compound & space group & system & functional & result \\
\hline
ZnMg2P2 & P3m1 & - & r2SCAN+rVV10 & shear modulus 37 GPa; Young's modulus 94 GPa \\
C22H4O2F8 & P-1 & - & HSE06+D3 & formation energy -0.46 eV per atom \\
Ir5Sr2B4 & Fmmm & - & r2SCAN & density 12.33 g/cm³; cohesive energy 6.46 eV/atom; states at Fermi level 0.375 per eV per atom \\
PrYO3 & Pnma & - & r2SCAN+U & shear modulus 66 GPa; Young's modulus 172 GPa \\
IrNi2Li & Cmmm & - & r2SCAN & volume 11.7 Å³ per atom \\
Pb2Cs2O3 & I213 & - & HSE06 & calculated least direct gap 2.46 eV; calculated band gap with spin-orbit coupling 1.83 eV \\
MnFeGa & Pnma & (103) surface & r2SCAN & work function 4.36 eV \\
Al2MgSe2S2 & R-3m & - & r2SCAN & density 3.09 g/cm³; energy above competing phases -1 meV/atom; cohesive energy 4.12 eV/atom \\